Formula; Space group; Theory; K0 [GPa]
monoclinic Zr3InC2Bi; P2/m, No. 10; r2SCAN meta-GGA; 111
monoclinic SnPO4; P2_1/c, No. 14; r2SCAN meta-GGA; 53
KNbTe2; P63/mmc; r2SCAN+rVV10; 49
rhombohedral Au2TiHf2C2; R-3m, No. 166; r2SCAN meta-GGA; 171
tetragonal Cd2SeS; I4_1/amd, No. 141; r2SCAN meta-GGA; 76
rhombohedral In2Sc2N; R-3m, No. 166; r2SCAN meta-GGA; 91
Cs2CaMgCl6; Fm-3m; r2SCAN+rVV10; 34
hexagonal Mg4Se3S; P-6m2, No. 187; r2SCAN+rVV10; 71
cubic Ni3Hf3Sb4; I-43d, No. 220; r2SCAN meta-GGA; 134
triclinic Hf3Tl4O12; P-1, No. 2; DFT (PBEsol); 143
tetragonal NiFeTa2Ge2; I-42d, No. 122; r2SCAN meta-GGA; 199
cubic Al4InNa3Rb8F24; Pm-3m, No. 221; r2SCAN meta-GGA; 47
trigonal K2SnAs2O8; P-3, No. 147; r2SCAN meta-GGA; 47
Zn17Zr17TaN36; Cm; r2SCAN meta-GGA; 185
trigonal Zr16Li31N31; P3m1, No. 156; r2SCAN meta-GGA; 138
tetragonal In3CuP2S2; P-4m2, No. 115; r2SCAN meta-GGA; 70